* NaGe6As6(20-1) surface (#12), top layer As, then Ge: r2SCAN direction-averaged surface stress (tensile positive) 0.5 N/m
* half-Heusler PdYSb(100) surface, top layer a half layer of Pd, then YSb: r2SCAN direction-averaged surface stress (tensile positive) 0.6 N/m
* NiCo2V(10-11) surface (#166), top layer a half layer of Ni, then 2 Co: r2SCAN direction-averaged surface stress (tensile positive) 1.6 N/m
* Heusler Co2NbAl (Fm-3m), (100) surface, ending in half a plane of Co over NbAl: r2SCAN direction-averaged surface stress (tensile positive) 2.7 N/m
* CrB-type GaLa(001) surface, top layer GaLa, then GaLa: r2SCAN direction-averaged surface stress (tensile positive) 1.0 N/m
* Y5Si4(010) surface (#14), top layer a half layer of Y, then 2 Si, Si, Si, Y, 3 Y, 3 Y, Y, Si, Si, 2 Si and 2 Y: r2SCAN direction-averaged surface stress (tensile positive) 0.7 N/m
* VRh3 (Pm-3m), (110) surface, ending in half a plane of Rh over VRh: r2SCAN direction-averaged surface stress (tensile positive) 1.1 N/m
* Ti2ZrN4(130) surface (#63), top layer ZrN, then 2 N: r2SCAN direction-averaged surface stress (tensile positive) 1.9 N/m
* Au2Sr(011) surface (#74), top layer Au, then SrAu: r2SCAN direction-averaged surface stress (tensile positive) 0.3 N/m
* Y2Ru2In (Immm), (001) surface, ending in Y over Ru2In: r2SCAN direction-averaged surface stress (tensile positive) 2.3 N/m
* Ta3TiO6(10-11) surface (#148), top layer O, then O and Ta: r2SCAN+U direction-averaged surface stress (tensile positive) -0.1 N/m
* IrMgP(100) surface (#14), top layer MgP, then Ir: r2SCAN direction-averaged surface stress (tensile positive) 1.9 N/m
* 2H delafossite silver indium oxide(21-30) surface, top layer AgO2, then 2 In: r2SCAN direction-averaged surface stress (tensile positive) 0.5 N/m
* GaZr3C(011) surface (#63), top layer Zr, then Zr and Zr: r2SCAN direction-averaged surface stress (tensile positive) 1.9 N/m
* PtLa2BaO5(100) surface (#127), top layer La, then 2 O: r2SCAN (remark: The ionisation energy lies outside the usual range, so it may be wrong) direction-averaged surface stress (tensile positive) 0.4 N/m
* Zn2AgPt3(100) surface (#123), top layer a half layer of Pt, then AgZn2: r2SCAN direction-averaged surface stress (tensile positive) 1.6 N/m